## a-GaZnO (Ga:Zn = 1:5), Zn atom (bonded to 4 O at 1.91 to 2.04 Å), quenched, defect-free, sample ID 2
LAK on r2SCAN geometries results
remark: such values missed their lab check; a learned potential made the glass
⁶⁷Zn quadrupolar coupling constant C_Q: 23.9 MHz

## β-gallium sesquioxide in C2/m, selenium substitutional on oxygen, charge 0, on the O site with 3 Ga at 1.84 to 1.94 Å, atom: O with 4 Ga at 1.89 to 2.11 Å, 2.9 Å from the defect
r2SCAN ΔSCF results
remark: such values missed their lab check
O 1s binding energy shift with respect to the corresponding site in the pristine bulk: -0.29 eV
ΔEB(O 1s) relative to the perfect-crystal O site average: -0.19 eV
initial-state O 1s binding-energy shift with respect to the corresponding site in the pristine crystal: -0.19 eV
final-state relaxation contribution to the O 1s BE shift from the perfect-lattice value at the same site: -0.10 eV

## porous organosilicate glass (SiCOH) with two methyl groups to three Si (modelled as Si27C18O45H54), one HCl molecule
r2SCAN+rVV10 results
remark: not checked against measurements; the glass is a bond-switching model
insertion energy at the most favorable site (from the gas phase, negative when bound, median across 5 cells): -0.43 eV
zero-point-corrected solution energy at the lowest-energy site (gas-phase reference, negative when bound, median over 5 cells): -0.38 eV

## Hf(NEtMe)4 adsorbed on bare Cu2O(111), adsorbed without dissociation, 0.81/nm²
RPBE-D3//r2SCAN+rVV10 results
remark: not checked against measurements
E_slab+ads − E_slab − E_ads,free: -3.88 eV